## InGaAl2O6 [C2/c]
r²SCAN results
density: 4.79 g/cm³
energy above competing phases: 105 meV/atom
cohesive energy: 5.47 eV/atom

## YGeSi [Cmcm]
r²SCAN results
density: 5.02 g/cm³
energy above competing phases: 68 meV/atom
cohesive energy: 4.83 eV/atom
states at Fermi level: 0.41 per eV per atom